Simulation summary

r2SCAN meta-GGA gives cubic Cs$_2$MgVF$_6$ (Fm$\bar{3}$m, no. 225) a maximum on-site magnetic moment of 2.33 μ_B, a μ_0M_s of 0.23 T and an E(lowest non-FM order) − E(FM) of 0.0 meV per magnetic atom.

r2SCAN+rVV10 gives orthorhombic NaVBr$_3$ (Cmcm, no. 63) a maximum on-site magnetic moment of 2.47 μ_B, a μ_0M_s of 0.00 T and an E(lowest non-FM order) − E(FM) of -135.7 meV per magnetic atom.